Compound & Space group & Method & Average volume per atom [Å3/atom] \\
\hline
CaSb$_2$F$_8$ & C2/m, no. 12 & r²SCAN+rVV10 & 16 \\
Fe$_6$CoGe & R$\bar{3}$m, no. 166 & r2SCAN meta-GGA & 12 \\
Sr$_3$Ga$_2$O$_6$ & I4/mmm, no. 139 & r2SCAN meta-GGA & 14 \\
SrAs2O6 & P-31m & r²SCANh & 12 \\